First-principles data

Q: What does r²SCAN give for SnMgRb2F6 in Fm-3m?
A: The mean Bader basin volume V_Bader of Rb is 24.8 Å³, the mean Bader basin volume V_Bader of Mg is 4.5 Å³, the mean Bader basin volume V_Bader of Sn is 18.2 Å³ and the mean Bader basin volume V_Bader of F is 15.6 Å³.

Q: What does r2SCAN+U give for 4H-barium manganite?
A: The calculated energy band gap is 2.22 eV.

Task: estimate the r²SCAN result for Ni8HfSc3 in R3m.
Answer: CIE L* 84, a* coordinate in CIELAB color space 3, CIE b* 7 and chroma C* 7

Q: What does r²SCAN give for Ca3Pd4P4 in Pmmm?
A: The free-carrier plasma energy without interband screening is 3.14 eV, the lowest of the three principal unscreened plasma energies is 2.85 eV, the lowest plasmon frequency is 15.76 eV, the localized surface plasmon resonance quality factor −ε_1/ε_2 at 633 nm is 0.04, the percentage of solar radiation absorbed by an opaque slab is 54 % and the visible transmittance T_vis at a film thickness of 10 nm is 47 %.

Q: What does HSE give for AlYLi2Ge2 in Pmc21?
A: The calculated energy band gap is 0.00 eV.

Task: estimate the r2SCAN+rVV10 result for C10H8Er2N4O14S in C2/c.
Answer: formation enthalpy -1.20 eV per atom

Task: estimate the r²SCAN result for Y2ScPtGa3Ge2 in Amm2.
Answer: free-carrier plasma energy without interband screening 3.35 eV, lowest of the three principal unscreened plasma energies 3.11 eV, lowest plasmon frequency 15.11 eV, percentage of solar radiation absorbed by an opaque slab 47 %, visible transmittance T_vis at a film thickness of 10 nm 21 % and energy width ΔE of the hyperbolic window 0.00 eV

Task: estimate the r²SCAN result for Al2Au10La in Fmmm.
Answer: imaginary part of the interband dielectric function at 0.5 eV 115, imaginary part of the interband dielectric function at 0.75 eV 66, imaginary part of the interband dielectric function at 1 eV 47, imaginary part of the interband dielectric function at 1.25 eV 39, imaginary part of the interband dielectric function at 1.5 eV 30 and imaginary part of the interband dielectric function at 2 eV 17

Task: estimate the r²SCAN result for Y8AsP3Se4 in R-3m.
Answer: elastic stiffness constant C11 157 GPa, elastic stiffness constant C12 41.7 GPa, elastic stiffness constant C13 55.8 GPa, elastic stiffness constant C33 134 GPa, elastic stiffness constant C44 69.6 GPa and elastic stiffness constant C14 -21.1 GPa

Task: estimate the r²SCAN result for PtFe5Ti6 in Cmmm.
Answer: cell volume per atom 13.8 A^3/atom

Task: estimate the r²SCAN result for WVHf in Imma.
Answer: cell volume per atom 17.1 A^3/atom

Q: What does r²SCAN give for Sn2Pd5Y2 in P4/mmm?
A: The plasma frequency is 3.57 eV, the v_F,rms is 5.06 ×10⁵ m/s, the interconnect figure of merit ρλ is 21.2 ×10⁻¹⁶ Ω m², the lowest plasma frequency ω_p is 2.71 eV, the ω_p,max is 3.93 eV and the resistivity–mean free path product along the best axis is 17.5 ×10⁻¹⁶ Ω m².